## Al3AgAs2Se2 [P-4m2]
HSE06 results
net magnetic moment μ: 0.0 μB per atom

## Fe5Co2 [R-3m]
OFR2 results
net magnetic moment μ: 2.3 μB per atom

## CdSr3Li [Cmcm]
r2SCAN+rVV10 results
net magnetic moment μ: 0.0 μB per atom

## TiCdLi2O4 [I-42m]
r2SCAN results
net magnetic moment μ: 0.0 μB per atom

## galenobismutite (Bi2PbS4)
HSEsol results
net magnetic moment μ: 0.0 μB per atom

## AlCu [Pm-3m]
r2SCAN results
net magnetic moment μ: 0.0 μB per atom

## Zr6CoSb2 [P-62m]
r2SCAN results
net magnetic moment μ: 0.0 μB per atom

## SrSiTeO6 [P312]
HSE06 results
net magnetic moment μ: 0.0 μB per atom

## Sb4PTe7 [P-3m1]
rev-vdW-DF2 results
net magnetic moment μ: 0.0 μB per atom

## Zr2NiN2 [I4/mmm]
PBEsol results
net magnetic moment μ: 0.0 μB per atom

## epsilon-Fe2N-type W2C
r2SCAN results
net magnetic moment μ: 0.0 μB per atom

## SnRb2As2O6 [R-3m]
r2SCAN+rVV10 results
net magnetic moment μ: 0.0 μB per atom

## Pb5Ba3Li2 [P4/mbm]
r2SCAN results
net magnetic moment μ: 0.0 μB per atom

## LaCr3B4O12 [R32]
r2SCAN+U results
remark: the magnetic order is undecided
net magnetic moment μ: 0.5 μB per atom

## GaIrSr2 [R3m]
r2SCAN results
net magnetic moment μ: 0.0 μB per atom

## BeGeSbP [Cc]
r2SCAN results
net magnetic moment μ: 0.0 μB per atom

## InNi2Y2 [Cmmm]
r2SCAN results
net magnetic moment μ: 0.0 μB per atom

## InHf3C [Pm-3m]
r2SCAN results
net magnetic moment μ: 0.0 μB per atom

## cubic BiAgCs2Cl6
r2SCAN+rVV10 results
net magnetic moment μ: 0.0 μB per atom

## BiTmSr2O6 [P2_1/c]
r2SCANh results
remark: 4f moments left out
net magnetic moment μ: 0.0 μB per atom

## AuRbS3 [C2/c]
r2SCANh results
net magnetic moment μ: 0.0 μB per atom

## Mg2Ga2Se5 [P-3m1]
r2SCAN+rVV10 results
net magnetic moment μ: 0.0 μB per atom

## Zr2S [Pnnm]
r2SCAN results
net magnetic moment μ: 0.0 μB per atom

## PdSr3Ba2 [Cmcm]
PBEsol results
net magnetic moment μ: 0.0 μB per atom

## FeNa4O3 [Cc]
r2SCAN+U results
net magnetic moment μ: 0.0 μB per atom

## NbAu3 [P4/mmm]
r2SCAN+rVV10 results
net magnetic moment μ: 0.0 μB per atom

## MoV [Cmmm]
r2SCAN results
net magnetic moment μ: 0.0 μB per atom

## Sc5Si2Sb2 [Cmce]
r2SCAN+rVV10 results
net magnetic moment μ: 0.0 μB per atom

## WNi2 [Immm]
r2SCAN results
net magnetic moment μ: 0.0 μB per atom

## ScBaO3 [Pm-3m]
r2SCAN results
net magnetic moment μ: 0.2 μB per atom

## FeTa4S8 [P63/mmc]
r2SCAN+rVV10 results
net magnetic moment μ: 0.3 μB per atom

## AlMn6Ge [C2/m]
r2SCAN results
net magnetic moment μ: 0.0 μB per atom